PBEsol predicts that Ru2Ni2Cu3 (R3m) has a heat of formation of 0.15 eV/atom. r²SCAN gives Ru₃CoNi₂Al₆ (No. 139) an a-axis lattice constant of 4.126 angstrom and a c-axis length of 17.50 angstrom. r²SCAN predicts that the (110) surface of MgMo4Ir5 (P4/mmm) (7.8 Å film) (remark: doubtful) has a mean density of states in a window of roughly ±0.2 eV centred on EF of 0.846 states/eV per atom. PBEsol gives LiAuH₂(112̄0) surface (No. 166) (film 4.7 angstroms in thickness) a surface energy per unit area of 0.44 J/m^2. BEEF-vdW gives La substituting for Ba (site 2 of 2) in Ba6NO3F2 (C2/m) (1 in 18) a mean density of states in a window of roughly ±0.4 eV centred on EF of 0.245 states/eV per atom. r²SCAN predicts that RuIr₃ (No. 12) has an a-axis lattice constant of 5.412 angstrom, a lattice parameter b of 5.412 angstrom and a c-axis length of 8.123 angstrom. vdW-DF-C09 gives Y₂ZrCo₂(1 0 0) surface (No. 71) (film 7.5 angstroms in thickness) a mean density of states in a window of roughly ±0.2 eV centred on EF of 1.043 states/eV per atom. WC gives Y₂Pd₄Sn (No. 166) a theoretical energy gap of 0.00 eV.